PtNiO2 [R-3m, #166], (11-20)-oriented surface, 5.7 Å slab | r2SCAN meta-GGA (remark: not the ground state) | work function: 5.05 eV
WPt5Zn4 [P4/mmm, #123] | r2SCAN+rVV10 | density of states within about 0.2 eV of the Fermi level: 0.315 states/eV per atom
Hf4MoGe3 [C2/c], Si substituting for Ge (next to 2 Ge and 8 Hf), 1 in 12 | DFT (PBEsol) | density of states within about 0.4 eV of the Fermi level: 0.548 states/eV per atom
NbS2 [R-3m, #166], sheet, 1 layer thick | rev-vdW-DF2 | density of states within about 0.2 eV of the Fermi level: 0.637 states/eV per atom